{"formula": "tetragonal Tl2SrTe2", "sg": "P4/nmm", "xc": "optB86b-vdW", "theoretical Eg [eV]": 0.12}
{"formula": "tetragonal ZrRe4Ge2", "sg": "P42/mnm", "xc": "RPBE", "remark": "−0.53 eV on another face", "N adsorption energy (RPBE) [eV]": -1.14}
{"formula": "tetragonal Sr23O22(O2)2", "sg": "P4/mmm", "xc": "r²SCAN", "remark": "the magnetic order is undecided", "largest site-resolved magnetic moment [Bohr magnetons]": 0.29, "saturation magnetization [T]": 0.03, "E(lowest non-FM order) − E(FM) [meV per magnetic atom]": 0.0}
{"formula": "triclinic PdIn14Ge6S28", "sg": "P-1", "case": "(100) surface", "xc": "r²SCAN", "surface formation energy [J/m²]": 0.30}
{"formula": "Dy10TiSi9O34", "sg": "Cm", "xc": "derived from HSE06, and from the study of self-trapping (r2SCAN, with the carrier's self-interaction removed), with any spin-orbit correction", "remark": "4f levels left out", "theoretical conduction band minimum relative to the small hole polaron level, with any spin-orbit correction to Eg [eV]": 1.66}
{"formula": "monoclinic silicon monoselenide", "sg": "P21/c", "xc": "the study of doping limits (r2SCAN+rVV10, against HSE06's band edges)", "E_pin(p-type) − E_VBM [eV]": -1.32}
{"formula": "monoclinic TlSbO2", "sg": "C2/c", "case": "(010) surface", "xc": "r²SCAN", "remark": "on (010), nearest to O", "r2SCAN H2O(g) dissociative chemisorption barrier [eV]": 0.39, "dissociation barrier of adsorbed H2O (r2SCAN) [eV]": 0.57, "energy of the H2O dissociation transition state with the r2SCAN functional [eV]": 0.39}
{"formula": "cubic potassium molybdate", "sg": "Fd-3m", "observed": "K2MoO4 (C2/m): formation enthalpy = -2.219 eV/atom (298 K)", "xc": "r2SCAN+rVV10", "ΔEf [eV atom⁻¹]": -2.27}